[r²SCAN] Y2Pt4CuGe3 (P-4m2): states at the Fermi level = 0.47 per eV per atom
[r²SCAN] SrCu2Zn5 (Immm): states at the Fermi level = 0.41 per eV per atom
[r²SCAN] NbRhPt (Cmcm, #63): states at the Fermi level = 0.72 per eV per atom
[r²SCAN] Sc2Co3Ir (R-3m, #166): states at the Fermi level = 0.73 per eV per atom
[r²SCAN] BaAg2Ga2 (I4/mmm, #139): states at the Fermi level = 0.45 per eV per atom
[r²SCAN] Sc2TiCo5Si2 (P4/mbm, #127): states at the Fermi level = 0.21 per eV per atom
[r²SCAN] SrIn3Ga2 (Immm, #71): states at the Fermi level = 0.35 per eV per atom
[r²SCAN] BaGaSn (P63/mmc, #194): states at the Fermi level = 0.44 per eV per atom
[r²SCAN] YCu4Al8Si (I4/mmm): states at the Fermi level = 0.22 per eV per atom
[r²SCAN] MoRh2Al8 (Immm, #71): states at the Fermi level = 0.15 per eV per atom
[r²SCAN] Ni8Al2Si (C2/m, #12): states at the Fermi level = 0.77 per eV per atom
[r²SCAN] Hf2PdPt3 (P4mm, #99): states at the Fermi level = 0.55 per eV per atom
[r²SCAN] Hf3PtC (Cmcm, #63): states at the Fermi level = 0.47 per eV per atom
[r²SCAN] LiEu2Fe2N3 (C2/c, #15): states at the Fermi level = 0.18 per eV per atom
[r2SCAN+rVV10] La6PSe5 (C2/m, #12): states at the Fermi level = 0.51 per eV per atom
[r²SCAN] Sr2AgZnN (P21/m, #11): states at the Fermi level = 0.35 per eV per atom
[r²SCAN] Hf2NiPd3Al2 (P3m1, #156): states at the Fermi level = 0.57 per eV per atom
[r2SCAN+rVV10] ScTe (P4/nmm, #129): states at the Fermi level = 0.61 per eV per atom
[r²SCAN] LaCoP (P63/mmc): states at the Fermi level = 0.66 per eV per atom
[r²SCAN] CaCrFeC2 (I-4m2, #119): states at the Fermi level = 0.40 per eV per atom
[r²SCAN] FeRuIr2 (I4/mmm, #139): states at the Fermi level = 0.87 per eV per atom
[r²SCAN] Sc4PdPt2 (R-3m, #166): states at the Fermi level = 0.51 per eV per atom
[r²SCAN] Sc6CrTe2 (P-62m, #189): states at the Fermi level = 0.64 per eV per atom
[r²SCAN] EuAu2In4 (Pnma, #62): states at the Fermi level = 0.41 per eV per atom